compound, case, functional, remark, mean Bader charge ⟨q_O⟩ of its bonding partners before the recoil [e]
amorphous HfO2 (6.7 OH per nm²) after substitution of F for OH at 5.0 per nm², "recoil ejection of HfF from the surface, kick along the outward normal to the group HfF as a whole with ligands that it shared with its neighbours, which has 5 Hf-O and 1 F-Hf bonds to the surface and whose Hf lies 4.36 Å below the highest atom, 1.19 nm² cell at 0 K", r2SCAN, a learned potential made the glass, -1.32